Calculated properties

With PBE, we obtain for substitutional zinc on the boron site in GaBP₂ [R3m] (25% zinc-substituted, +1.6% equibiaxial strain in (0001) ∥ cubic {111}) a calculated largest eigenvalue gap in the neighborhood of the Fermi level of 0.358 eV and a calculated HOMO-LUMO gap of 0.000 eV.
Calculations on substitutional carbon on the nitrogen site (site 2 of 8) in GeSi₂N₄ [Pm] (1 of 16 replaced) with optB88-vdW (remark: doubtful: it includes the strain energy of another functional's geometry) yield an energy of substitution of 3.2 eV.